Calculated properties

Crystal  Space group  Functional  Main component V_zz of the EFG tensor at Zr [×10²¹ V/m²]  EFG asymmetry parameter η at the Zr site  Magnitude of e²qQ/h at the Zr site [MHz]  Highest NQR transition frequency for Zr [MHz]  Main component V_zz of the EFG tensor at Co [×10²¹ V/m²]  EFG asymmetry parameter η at the Co site
orthorhombic zirconium cobalt  Pnma  DFT-r2SCAN  5.47  0.02  23.3  6.99  -3.54  0.55